DFT (r2SCAN) run on amorphous form of InGaZnO4, O atom (bonded to 2 In and 1 Ga; 3.08 Å from the defect) at interstitial H (charge -1; as a hydroxyl; nearest metals Zn at 2.4 Å, Ga at 2.6 Å, In at 2.6 Å, In at 2.9 Å and Zn at 3.2 Å) (remark: not checked against measurements; a learned potential made the glass; it may ionize in a larger cell; metals trap two of the electrons, and in HSE06 such forms are almost never as stable as charge +1; includes a lasting rearrangement of the glass; without the cell's charged background, about 0.2 eV higher per unit of positive charge; with the core hole its sign may differ) finished: O 1s BE shift (initial state only) vs. mean O BE of the defect-free film = -0.38 eV, initial-state O 1s core-level binding energy shift relative to the same atom in the defect-free structure = -0.02 eV